DFT results

Ca₂ScPd₃As₄ (P4̄m2), zirconium at the scandium position, 1 out of 4
functional: HSE06
density of states within about 0.4 eV of the Fermi energy: 0.274 states/eV per atom

Hf2TiNi (P4/mmm), (110) surface, 4.4 Å film
functional: PBEsol
work function Φ: 3.93 eV

AgCu₅ (Cmmm)
functional: r²SCAN
density of states within about 0.2 eV of the Fermi energy: 0.285 states/eV per atom

WMo₂Se₆, two-dimensional structure
functional: AM05
EA: 3.78 eV

Sc₅Ag₄Si (P4/mmm)
functional: r2SCAN+SOC
density of states within about 0.4 eV of the Fermi energy: 0.870 states/eV per atom

Rb₂KTcO₄ (I4̄)
functional: WC
electron effective mass: 1.59 m₀

Ir2Ni8Zn (C2/m)
functional: PBEsol
compression modulus: 245 GPa

Rb2HfF6 (P-3m1), Ca substituting for Rb, 1 in 6
functional: LDA
remark: doubtful: it includes the strain energy of another functional's geometry
ΔE_sub: 0.94 eV

Cd₃HgS₃Se (Cm), (010) face, 8.4 Å slab
functional: HSE06
calculated smallest valence-to-conduction band gap at the same k-point: 2.375 eV

Cu₃AsSe₄ (I4̄2m), calcium at the copper position (site 1 of 2), 1 out of 12
functional: r²SCAN
density of states within about 0.4 eV of the Fermi energy: 0.350 states/eV per atom

Ba₂CuZnO₄ (P4/mmm), gallium at the zinc position, 1 out of 4
functional: PBEsol
density of states within about 0.4 eV of the Fermi energy: 0.208 states/eV per atom

Pd5Ni7, (100) film, about 12 Å thick ({10-12} on the underlying hexagonal axes)
functional: PBEsol
magnetic moment: 0.56 μB per atom